Simulation summary

We ran DFT-PBEsol on V_Ga⁰ (next to 2 As and 2 Sb) in ordered GaSb₀.₅As₀.₅ (No. 115) (24-atom cell, chemical potentials of the pure elements) (remark: doubtful: the cell isn't fully relaxed) and found that its formation energy is 2.24 eV.
We ran PBE+D3(BJ) on a two-dimensional structure of TiSSe (No. 160) (2L) (remark: doubtful: the smearing may have much effect on the result) and found that its electron affinity is 5.94 eV.
When Hg substituting for Al in rhombohedral BiAlO3 (R3c) (1 in 8) is calculated with SevenNet-0+D3(BJ) (machine-learned potential), the substitution energy is 8.59 eV.
When a (0001)-oriented film of carbon dioxide (~8 Å thick, outermost O replaced by S) is calculated with HSE06@PBE, the ionization energy is 6.89 eV.
We ran DFT-PBE on V_W⁰ in WMoSe₂Te₂ (No. 156) (24-atom cell, chemical potentials of the pure elements) (remark: doubtful: it includes the strain energy of another functional's geometry) and found that its formation energy is 3.01 eV.
We ran DFT-PBE on a sheet of In3AlGa2Se6 (remark: doubtful) and found that its electron affinity is 3.83 eV.
We ran PET-MAD-S 1.6 (machine-learned potential) on a (1 1 1)-oriented surface of L12 AuAg₃ (No. 221) (t_film = 9.4 Å) and found that its surface energy is 0.93 J/m².
We ran PET-OMat-S (machine-learned potential) on Ir₄Pt₂NiPdSi₈ (No. 8) and found that its shear modulus (Hill average) is 81.66 GPa, its Young's modulus (Hill average) is 213.9 GPa, its highest zone-centre vibration of the computed cell is 434.2 cm⁻¹, its energy of mixing from Ir2PtPdSi4 and Ir2PtNiSi4 in the Pm structure is -0.196 meV/atom, its Poisson's ratio (Hill average) is 0.310 and its longitudinal speed of sound in a polycrystal is 5.176 km/s.
When a two-dimensional structure of Bi₂Sb₂SeTe₅ (No. 6) (thickness 1 layer) is calculated with PBE+D3(BJ) (remark: doubtful), the electron affinity is 4.39 eV.
When MgCo2O4 (Fd-3m) is calculated with DFT-PBE (remark: doubtful), the calculated band gap is 0.97 eV.
We ran DFT-PBE on a (1 1 0)-oriented surface of Ta₅As₄ (No. 87) (t_film = 13.8 Å) (remark: doubtful: it includes the strain energy of another functional's geometry) and found that its surface energy is 1.00 J/m².
When Sn_Al in TaRu₂Al (No. 123) (1/8 substitution) is calculated with DFT-r2SCAN (remark: doubtful), the density of states within about 0.4 eV of the Fermi level is 0.315 states/eV per atom.
We ran PBE+D3 on a (112̄0)-oriented surface of rhombohedral lanthanum aluminium oxide (t_film = 8.0 Å) and found that its calculated smallest direct gap is 3.892 eV. Experimentally, bulk LaAlO3 (perovskite, R-3c) has a band gap of 5.6 eV.
When Oᵢ⁰ in Pt₅InP (No. 123) (periodic cell with 28 atoms) is calculated with WC, the density of states within about 0.4 eV of the Fermi level is 0.321 states/eV per atom.
We ran DFT-PBEsol on Al₂Ga₂NAs₃ (No. 5) (remark: doubtful: it includes the strain energy of another functional's geometry) and found that its energy of mixing from Ga4NAs3 and Al4NAs3 in the I-42m structure is -2.573 meV/atom.
We ran LAK on a (0 1 0)-oriented surface of SnSi₂Ge₃ (No. 44) (18.2 Å slab, dangling bonds saturated with H) and found that its ionization energy is 4.28 eV.